First-principles data

[r²SCAN] Ba2Pd6SbTe [C2/m]: partial DOS of Ba 5d states at E_F per eV and Ba atom = 0.25, partial DOS of Pd 4d states at E_F per eV and Pd atom = 0.23, partial DOS of Sb 5s states at E_F per eV and Sb atom = 0.032, partial DOS of Sb 5p states at E_F per eV and Sb atom = 0.47, partial DOS of Te 5s states at E_F per eV and Te atom = 0.042, partial DOS of Te 5p states at E_F per eV and Te atom = 0.23
[r²SCAN] FeRh2Zn [P4/mmm]: partial DOS of Fe 3d states at E_F per eV and Fe atom = 0.19, partial DOS of Rh 4d states at E_F per eV and Rh atom = 0.46, partial DOS of Zn 3d states at E_F per eV and Zn atom = 0.013